Calculated properties

AsMn2NaSe (P3m1, No. 156) by r2SCAN -> crystallographic density D_x 4.31 g/cc, cohesive energy 3.38 eV/atom
yttrium niobate (YNbO4) (I41/amd, No. 141) by PBE -> crystallographic density D_x 4.58 g/cc, E_compound − E_competing phases 75 meV per atom, cohesive energy 7.04 eV/atom; vs expt.: YNbO4 (β-fergusonite, C2/c): density = 5.57 g/cm³ (calculated from cell)